Calculated properties

Crystal; Case; Method; Remark; Result
Ge (Fd-3m) with C on 3.12% of the Ge sites (1.4×10²¹ cm⁻³); periodic array of neutral dopants, at the undoped r2SCAN lattice, no spin-orbit coupling, conduction band edge taken at L; LAK on r2SCAN geometries; not checked against measurements; "ΔE of the lowest split CBM level (doped minus undoped) -0.498 eV; spectral weight of the lowest level of the split conduction band edge 22 %; shift of the second-lowest split CBM level upon doping -0.067 eV; spectral weight carried by the second-lowest level arising from the conduction-band-edge splitting 68 %; dopant-induced energy shift of the third-lowest level arising from conduction-band-edge splitting 0.771 eV; spectral weight of the third-lowest level into which the conduction band edge splits 8 %"
Sn-substituted InP (F-43m, 3.7% Sn occupancy on the In site, 7.3×10²⁰ cm⁻³); without spin-orbit coupling, r2SCAN+rVV10 cell size and shape kept as before doping, periodically spaced neutral dopants; LAK on r2SCAN geometries; "not checked against measurements; its carriers are neither clearly free nor bound; the conduction band edge is ill-defined"; "ΔE of the lowest split CBM level (doped minus undoped) -0.188 eV; spectral weight of the lowest level of the split conduction band edge 76 %; shift of the second-lowest split CBM level upon doping 0.307 eV; spectral weight carried by the second-lowest level arising from the conduction-band-edge splitting 23 %"
3C-SiC (space group F-43m) with 1.56% of the C atoms replaced by As (7.6×10²⁰ cm⁻³); without spin-orbit coupling, periodic arrangement of neutral dopant atoms, undoped bulk r2SCAN cell dimensions; DFT (r2SCAN); not checked against measurements; "ΔE of the lowest split CBM level (doped minus undoped) -0.215 eV; spectral weight of the lowest level of the split conduction band edge 33 %; shift of the second-lowest split CBM level upon doping 0.013 eV; spectral weight carried by the second-lowest level arising from the conduction-band-edge splitting 66 %"
InAs (F-43m) with Ge on 3.7% of the In sites (6.6×10²⁰ cm⁻³); periodic array of neutral dopants, at the undoped r2SCAN+rVV10 lattice, no spin-orbit coupling; DFT (r2SCAN); "not checked against measurements; the doped cell's gap is inverted"; "ΔE of the lowest split CBM level (doped minus undoped) -0.243 eV; spectral weight of the lowest level of the split conduction band edge 81 %; shift of the second-lowest split CBM level upon doping 0.627 eV; spectral weight carried by the second-lowest level arising from the conduction-band-edge splitting 17 %"